crystal; symmetry; theory; remark; heat of formation [eV/atom]; expt.
Mg4La4BiP3O2; Amm2; DFT (LDA); doubtful: it includes the strain energy of another functional's geometry; -1.46; -
GdIn4; P2_1/m; hybrid DFT (HSE06); doubtful: it includes the strain energy of another functional's geometry; -0.34; -
A15 Cr3Os; -; DFT (r2SCAN); -; 0.23; -
Hf3SnSe8; R-3m; DFT (PBEsol); doubtful: it includes the strain energy of another functional's geometry; -1.03; -
K4AuI2Cl; Imma; PET-OMAD-S (machine-learned potential); -; -1.28; -
Zn2SiSe4; Fd-3m; DFT (PBEsol); -; -0.33; -
Co2Si3; P-3m1; DFT (r2SCAN); -; -0.39; -
Mg2Co2Sn; P4/mbm; DFT (LDA); doubtful: it includes the strain energy of another functional's geometry; -0.07; -
Nd2CuO4; I4/mmm; DFT (PBEsol); -; -2.71; -
MoPt4; I4/mmm; TM; doubtful: it includes the strain energy of another functional's geometry; -0.19; -
La6HfNbBi10; P-31m; DFT (PBEsol); -; -0.80; -
Pb2SnTiO6; Fm-3m; MACE-MPA-0+D3(BJ) (machine-learned potential); -; -2.06; -
BaPtHgGa2; I-4m2; PET-OMat-S (machine-learned potential); -; -0.47; -
Y3AlN; Pm-3m; DFT (PBEsol); -; -1.03; -
ZrPt4Se8Te2; P3m1; DFT (LDA); doubtful: it includes the strain energy of another functional's geometry; -0.49; -
C15 UOs2; -; PET-OMat-S (machine-learned potential); -; -0.10; -
BiNi2GaO6; R3; hybrid DFT (HSE06); -; -1.18; -
wurtzite HgTe; P63mc; WC; -; -0.15; HgTe (F-43m): formation enthalpy = -33.9 kJ/mol (298 K)
Zr2Nb2Cr6CoNi; P2/m; r²SCAN+rVV10; -; 0.11; -
Hg3SnSe2Br6; C2/m; DFT (r2SCAN); -; -0.66; -
BaSrTe2O8; P-3m1; SevenNet-0 (machine-learned potential); -; -1.72; -
Sn5S2SeTe2; R-3m; TM; -; -0.40; -
Mn5Co; Pmmm; rMS-RPBEl; doubtful: it includes the strain energy of another functional's geometry; 0.24; -
Au3Al; I4/mmm; r²SCAN-L; -; -0.14; -